DFT results

With rVV10, we obtain for Hf$_{2}$TiSe$_{3}$Te$_{3}$ (space group P3m1, trigonal) (remark: without LO-TO splitting) a top optical phonon of 246 cm-1.